Simulation summary

Compound & Symmetry & System & Method & Remark & Maximum zone-center phonon frequency (no LO-TO splitting) [cm⁻¹] \\
\hline
tetragonal ZrGaAl$_{2}$ & I4/mmm, no. 139 & at 15 GPa & r²SCAN & without LO-TO splitting & 363 \\
LaSc2Zn & P4/mmm & - & PBEsol & without LO-TO splitting & 185 \\
orthorhombic Cu$_{2}$ZnSiSe$_{2}$Te$_{2}$ & Fmm2, no. 42 & [001] axis strained uniaxially by +2% & PBEsol & without LO-TO splitting & 367 \\
monoclinic Cu$_{5}$In & C2/m, no. 12 & -3% (001) biaxial strain & PET-OMat-S (machine-learned potential) & without LO-TO splitting & 234 \\
tetragonal Cr$_{3}$MnAl$_{2}$ & P4mm, no. 99 & - & MACE-MPA-0 (machine-learned potential) & without LO-TO splitting & 334 \\
rhombohedral AlB$_{4}$P$_{3}$As$_{2}$ & R3m, no. 160 & at 1.5 GPa & SG4 & without LO-TO splitting & 772 \\
rhombohedral Ca$_{2}$Co$_{3}$Au & R$\bar{3}$m, no. 166 & -2% (10$\bar{1}$0) biaxial strain & PBEsol & without LO-TO splitting & 253 \\
orthorhombic CdMg$_{2}$SeTe$_{2}$ & C222, no. 21 & at the lattice parameters of CdMg$_{2}$STe$_{2}$ & r²SCAN & without LO-TO splitting & 314 \\
monoclinic ordered ZnS$_{0.25}$Se$_{0.75}$ & Cm, no. 8 & ε$_{biax}$ = -1.5% in the (001) plane, all other strains zero & PBEsol & without LO-TO splitting & 318 \\
A15 V3Au & Pm-3n & -0.8% biaxial strain in the (110) plane & PBEsol & without LO-TO splitting & 247 \\
monoclinic K$_{3}$In$_{2}$I$_{5}$ & C2/m, no. 12 & at the lattice parameters of Tl$_{3}$In$_{2}$I$_{5}$ & PBEsol & without LO-TO splitting & 126 \\
tetragonal NbPt$_{6}$Sn & P4/mmm, no. 123 & - & PBEsol & without LO-TO splitting & 211 \\
hexagonal KCaYF$_{6}$ & P$\bar{6}$, no. 174 & - & HSE06 & without LO-TO splitting & 418 \\
Cd3Mg3S2Se4 & P3m1 & - & r²SCAN & without LO-TO splitting & 370 \\
rhombohedral BaCu$_{2}$Al & R$\bar{3}$m, no. 166 & [0001] axis strained uniaxially by +0.75% & PET-MAD-S 1.6 (machine-learned potential) & without LO-TO splitting & 305 \\
ZrTi2Al2 & P4/mbm & - & HSE06 & without LO-TO splitting & 437 \\
ZrNbAl4 & F-43m & +0.5% biaxial strain in the (001) plane & HSE06 & without LO-TO splitting & 511 \\
triclinic TaN$_{2}$F$_{4}$ & P$\bar{1}$, no. 2 & [001] axis strained uniaxially by +3% & rVV10 & without LO-TO splitting & 2319 \\
trigonal Ga$_{3}$AlN$_{3}$P & P3m1, no. 156 & - & MACE-MPA-0 (machine-learned potential) & without LO-TO splitting & 634 \\
trigonal Ca$_{2}$MgS$_{3}$ & P$\bar{3}$m1, no. 164 & - & r²SCAN & without LO-TO splitting & 348 \\
La3Y3Li3Mg2Al & Imm2 & - & MACE-MPA-0 (machine-learned potential) & without LO-TO splitting & 246 \\
tetragonal LaPdInGa$_{2}$ & I$\bar{4}$m2, no. 119 & - & SevenNet-l3i5 (machine-learned potential) & without LO-TO splitting & 223 \\
orthorhombic ZrV$_{2}$O$_{4}$ & Imma, no. 74 & - & PBEsol & without LO-TO splitting & 647 \\
hexagonal YPdSn & P$\bar{6}$2m, no. 189 & - & SevenNet-l3i5 (machine-learned potential) & without LO-TO splitting & 159 \\